Simulation summary

Formula	Symmetry	Functional	Remark	Energy of mixing from Cs2PbClBr5 and Cs2PbClI5 in the I4mm structure [meV/atom]
Cs2PbClI3Br2	#42	BLYP	doubtful: it includes the strain energy of another functional's geometry	0.896
Cs2PbClI4Br	#107	PBEsol	doubtful: the cell and its end members may not have kept one structure	1.990